Computed values

gas-phase dissociation EtCOMe → CH3CO + C2H5, parent molecule: 2-butanone by r2SCAN-D4//ωB97X-D3(BJ) (remark: not checked against measurements) → bond dissociation energy at 0 K 3.23 eV
amorphous InGaZnO4 of low density (4.75 g/cm³), O atom (neighbours Zn at 1.96 Å (which has 3 O), Zn at 2.03 Å (4 O), In at 2.18 Å (6 O), In at 2.37 Å (4 O); 3.49 Å from the defect) at an O vacancy (charge +1; the missing O was bonded to 3 In; nearest metals In at 2.0 Å, In at 2.3 Å, In at 2.4 Å, Ga at 3.3 Å and Ga at 3.7 Å) by HSE06 on r2SCAN geometries (remark: a learned potential made the glass; this form is never the stable one in HSE06) → atomic s spin population ρ_s in the PAW sphere 0.008 electrons, p-electron spin moment of the atom within its PAW sphere 0.068 electrons
amorphous SiO2 on β-Ga2O3(010), Si atom (bonded to 4 O at 1.57 to 1.65 Å; 0.5 Å into the amorphous SiO2 from the interface) in a stack by DFT-HSE06 (remark: one small model of the interface) → IAO-derived net atomic charge q(Si) in the ground state 1.84 e
GaAs in F-43m, in biaxial tension in (100), equal strains in the plane, free along its normal by DFT-r2SCAN → out-of-plane strain at 22% biaxial strain -27.1 %, out-of-plane strain at 22.5% biaxial strain -28.4 %, out-of-plane strain at 23% biaxial strain -32.7 %
isolated neutral Rb–Sr diatomic system, lowest-energy state found, with respect to the isolated atoms by scalar-relativistic ωB97M-V (remark: not checked against measurements) → energy relative to the separated atoms at R = 1.3 Å 72.32 eV, energy relative to the separated atoms at R = 1.4 Å 51.81 eV, energy relative to the separated atoms at R = 1.5 Å 37.61 eV, energy relative to the separated atoms at R = 1.6 Å 27.60 eV, energy relative to the separated atoms at R = 1.8 Å 15.26 eV, energy relative to the separated atoms at R = 2 Å 8.871 eV
formation of Ta(NH)Br2* and HBr* from Ta(NH)Br3* and H* on the nitrogen-terminated (10-11) facet of ε-TaN by rev-vdW-DF2 (remark: this method puts whole depositions too far uphill) → reaction energy for separately adsorbed reactants and products 1.67 eV
reaction Al(CH3CH(CH2)CH3)3(g) + 1/2 [NiCl2]2(g) → Ni(s) + Al(CH3CH(CH2)CH3)Cl2(g) + 2 CH3C(CH2)CH3(g) + H2(g) by ωB97M-V with measured sublimation enthalpies (remark: this method missed its lab check) → ΔH_298K for the reaction -1.48 eV
Si(nPr)(OMe)3 adsorbed on 4H-SiC(0001), with one OH on each top Si atom, intact molecule, surface coverage 0.56 nm^-2 by HSE06-D3//r2SCAN+rVV10 (remark: not checked against measurements; an idealized termination) → adsorption energy E_ads (negative = exothermic) -0.77 eV